Crystal  Space group  Case  experiment  Theory  Remark  Result
TiRh5Zn2  I4/mmm  (1 0 0) surface plane, 9.8 Å thin film  -  HSE06  doubtful: it includes the strain energy of another functional's geometry  surface energy 2.21 J/m²
WMoSSe3  Pm  -  -  LDA  doubtful: it includes the strain energy of another functional's geometry  formation energy -0.76 eV per atom
Si (silicon)  Ia-3  vanadium at a substitutional site, 1 out of 64  -  PBEsol  doubtful: the moment doesn't fit the electron count, so bands are partly filled on this k-mesh  calculated gap between filled and empty levels 0.000 eV
SiO2  Ibam  Se substituting for O (site 1 of 2), 2.08% Se  undoped SiO2 (phase not stated): band gap 9.0 eV (300 K)  HISS  doubtful: the cell isn't fully relaxed  calculated widest gap near the Fermi level 6.209 eV; calculated gap between filled and empty levels 6.209 eV
TiCo5Al4  P4/mmm  neutral aluminum antisite on the titanium site, calculated in a cell of 40 atoms  -  PBEsol  -  density of states within about 0.4 eV of the Fermi level 0.559 states/eV per atom; spin polarisation near the Fermi level 3.76 %; largest spin moment on one atom 0.183 μB
Ca2Rh3PtSn4  P-4m2  -  -  SCAN  -  density of states within about 0.4 eV of the Fermi level 0.531 states/eV per atom
Zr3NiCu2Al3  P31m  substitutional iron impurity at the copper site, 1 out of 6  -  PBEsol  -  substitution energy -0.04 eV
CaLa2Pd2  P4/mbm  neutral missing calcium atom, calculated in a cell of 30 atoms  -  r²SCAN  -  mean outward shift of the defect site's first shell of neighbours 0.161 Å; largest shift of a host atom 0.164 Å
SiS2 (silicon disulfide)  P42/nmc  -  -  HSE06+D3(BJ)  -  electron effective mass 0.38 electron masses
HfZrZn4  F-43m  -  -  PBEsol  -  density of states within about 0.4 eV of the Fermi level 0.940 states/eV per atom
Cd3HgSe4  Amm2  -  -  r²SCAN  -  bulk modulus 52 GPa
La4RuSn  C2/c  substitutional calcium impurity at the lanthanum site (next to 8 La, 2 Ru and 2 Sn), 1 out of 16  -  HISS  doubtful: the cells may differ in a second way, such as a distortion that only some of them made, so their differences needn't come from the stated change  density of states within about 0.4 eV of the Fermi level 0.685 states/eV per atom
AlB4P3As2  R3m  Ge substituting for P (site 1 of 3), 1 in 12  -  r²SCAN  doubtful  net spin moment of the cell 0.317 μB; largest spin moment on one atom 0.019 μB
GaAlPSb  Cm  -  -  r²SCAN  -  electron effective mass 0.23 electron masses
SrPdZnGe2  I-4m2  (100) surface, 6.4 Å film  -  MACE-MPA-0 (machine-learned potential)  -  surface energy 0.83 J/m²
CdHg2Te3  Pm  substitutional bismuth impurity at the cadmium site (site 1 of 2), 1 out of 4  -  HSE06  -  calculated widest gap near the Fermi level 0.340 eV; calculated gap between filled and empty levels 0.000 eV